Calculated properties

otherwise H-passivated Ge(001)-2×1 surface, reaction PH2* + H* → PH* + H2(g) (elimination from an adsorbed fragment; the group's H leaves with the other site's H) at the two atoms of one dimer (Ge-PH2 and Ge-H), lateral cell area of 2.56 nm²; rev-vdW-DF2//r²SCAN+rVV10 (remark: not checked against measurements; its electronic state is in doubt); barrier height 1.77 eV; energetic span δE, max(E_j − E_i) with state j after state i, desorption included 1.88 eV